{"formula": "ScInN2", "sg": "R-3m", "case": "(11-20) surface, 4.9 Å film", "xc": "GGA-PBE", "E_surf [J/m^2]": 2.10}
{"formula": "orthorhombic VTaN2 (100)", "sg": "#44", "case": "d_slab = 7.1 Å", "xc": "SevenNet-l3i5 (machine-learned potential)", "E_surf [J/m^2]": 2.52}